compound	space group	method	density [g cm⁻³]	mean distance to the closest neighbouring atom [angstrom]	cell parameter a [angstrom]	b-axis length [angstrom]	unit-cell parameter c [angstrom]	avg. distance from Ag to its 12 NNs [angstrom]
orthorhombic W₂Pt₂AgAu	Imma	DFT-r2SCAN	18.23	2.739	3.951	3.958	24.75	2.888